DFT results

According to transition-state theory on optB88-vdW//r2SCAN+rVV10, Hf(NO3)4 adsorbed on a full inhibitor layer of acetic acid (bound by AcOH + OH* → C2H3O2* + H2O; 6.7 per nm²), less one molecule per cell, on amorphous HfO2 with 6.7 OH per nm² (1.19 nm² cell, gas at 10 Pa) (remark: not checked against measurements; one patch of a glass that a learned potential made; with estimated vibrations) has a log10 of the equilibrium fractional coverage by the intact molecule, ignoring reactions (250 °C) of -1.7.